Calculated properties

| compound | case | functional | remark | coverage-induced shift of the transition-state energy from its clean-surface value, both relative to the gas phase [eV] |
|---|---|---|---|---|
| reaction MoH2Cp2* + O* → MoH2(cyclo[CCHCHCHCH])(Cp)* + OH* on Mo(110) precovered with 11.4 O per nm² | 1.75 nm² surface supercell | RPBE//rev-vdW-DF2 | the layer has a lower arrangement that the search missed; the layer rearranges into a higher form than its reference, and a lower one may exist; it binds differently on the clean surface; the clean surface's cell may differ in width | 3.64 |
| RhCl(PF3)2* + H* → Rh(PF3)2* + HCl* on Rh(111) predosed to 12.7 H per nm² | 1.57 nm² cell | RPBE//rev-vdW-DF2 | the clean surface's cell may differ in width; the clean surface's value is doubtful | 0.22 |
| reaction Ru(chd)(CO)3* → Ru(CO)3* + chd* on Ru(0001) precovered with 1.3 chd per nm² | 1.59 nm² cell, chd: 1,3-cyclohexadiene | rev-vdW-DF2 | this method missed its lab check on clean surfaces' barriers; the search may have missed a lower arrangement of the layer; the clean surface's value is doubtful | -0.22 |
| the reaction H2* → 2 H* on Si-terminated C54-TiSi2(111) precovered with 8.8 Si per nm² | 1.36 nm² cell | r²SCAN+rVV10//rev-vdW-DF2 | the same calculation in rev-vdW-DF2 missed its lab check on clean surfaces' barriers; DFT didn't follow the whole path; it binds differently on the clean surface | 0.68 |
| reaction Ir(EtCp)(chd)* → Ir(EtCp)* + chd* on Ir(211) precovered with 1.6 (EtCp) per nm² | 1.82 nm² cell, chd: 1,3-cyclohexadiene | optB88-vdW//rev-vdW-DF2 | the same calculation in rev-vdW-DF2 missed its lab check on clean surfaces' barriers; it binds differently on the clean surface; the clean surface's value is doubtful | 1.88 |
| H transfer to the surface (Si$_{2}$H$_{6}$* → SiH$_{3}$SiH$_{2}$* + H*) on the Si-terminated (112) slab of tetragonal MoSi$_{2}$ with a preadsorbed O layer of 12.1 atoms nm⁻² | 1.24 nm² surface supercell | r²SCAN+rVV10//rev-vdW-DF2 | the same calculation in rev-vdW-DF2 missed its lab check on clean surfaces' barriers; the layer has a lower arrangement that the search missed; the surface itself rearranges; may include a further rebuilding of the surface; it binds differently on the clean surface | 0.44 |
| H$_{2}$O* dissociation to OH* and H* on the Al/Ni-terminated NiAl(110) surface at a preadsorbed O coverage of 10.7 nm⁻² | 0.94 nm² surface supercell | r²SCAN+rVV10//rev-vdW-DF2 | the same calculation in rev-vdW-DF2 missed its lab check on clean surfaces' barriers; the barrier may be too high, as the path starts above the reactants' lowest state; the surface itself rearranges | -0.27 |
| reaction Al(CH3)3* → Al(CH3)2* + CH3* on Al-terminated θ-CuAl2(001) precovered with 2.2 dmap per nm² | 1.83 nm² cell, dmap: 1-dimethylamino-2-propoxide | RPBE//rev-vdW-DF2 | the surface itself rearranges; the layer rearranges into a higher form than its reference, and a lower one may exist; getting through the layer probably has a higher barrier; it binds differently on the clean surface; the clean surface's cell may differ in width | 0.96 |